r2SCAN meta-GGA run on Pt4Pd5In4 (space group P-1), neutral Pd-on-Pt antisite (site 1 of 2), 26-atom cell finished: density of states within about 0.4 eV of the Fermi level = 0.396 states/eV per atom
HSE06 hybrid DFT run on rock-salt ZrC (space group Fm-3m), Gd substituting for Zr, 1 in 16 finished: density of states within about 0.4 eV of the Fermi level = 0.136 states/eV per atom, spin polarisation near the Fermi level = 0.54 %, net spin moment of the cell = 6.939 μB, largest spin moment on one atom = 6.962 μB
DFT (PBEsol) run on Cu5Si2S7 (space group P1), arsenic substituting for silicon (As_Si), 1/4 substitution finished: density of states within about 0.4 eV of the Fermi level = 0.369 states/eV per atom
HSE06 hybrid DFT run on Ni3Sn-type Ti3In, molybdenum substituting for titanium (Mo_Ti), 1/18 substitution finished: density of states within about 0.4 eV of the Fermi level = 0.664 states/eV per atom